{"compound": "Ag4Cu (1 1 0)", "space_group": "No. 87", "system": "13.4 Å thick film", "method": "vdW-DF-C09", "WF [eV]": 4.1}